According to r²SCAN, AlTaN2 (P63/mmc, no. 194) has a ρ_calc of 10.34 g/cm³, a decomposition energy ΔEd (compound minus competing phases) of 102 meV atom⁻¹, a cohesive energy of 6.67 eV atom⁻¹ and a DOS at EF of 0.01 per eV per atom.
At the r²SCAN level, Ca2HfTiO6 (R3, no. 146) shows a ρ_calc of 5.51 g/cm³, a decomposition energy ΔEd (compound minus competing phases) of 30 meV atom⁻¹ and a cohesive energy of 6.75 eV atom⁻¹.